compound & space group & case & functional & remark & result \\
\hline
α-TiCl$_{3}$ & - & - & PBE & - & net moment 0.25 μB/atom \\
WMoSe$_{2}$Te$_{2}$ & Pmn2$_{1}$, No. 31 & freestanding sheet, 2 layers & PBE+D3(BJ) & doubtful & work function 4.44 eV \\
NbW$_{2}$MoSe$_{8}$ & Pmm2, No. 25 & Cl$_\text{Se}$ (next to 2 Mo and 1 W), 1 in 16 & GFN1-xTB (tight binding) & doubtful: the average over energy may be far from the value at the Fermi level itself, and can even change the other way & density of states within about 0.4 eV of the Fermi level 0.334 states/eV per atom \\
Y$_{2}$C$_{2}$IBr & - & freestanding sheet & PBE & - & work function 4.41 eV \\